crystal; case; functional; remark; closest bonding distance of adsorbate F to surface Zr [Å]; largest change in C-F bond length on adsorption [Å]
octafluorocyclobutane adsorbed on fluorinated monoclinic ZrO2(-111), with 18.0 F per nm²; intact molecule, surface coverage 0.75 nm^-2; r2SCAN+rVV10; the surface is metastable, as it has a lower form; 2.82; 0.026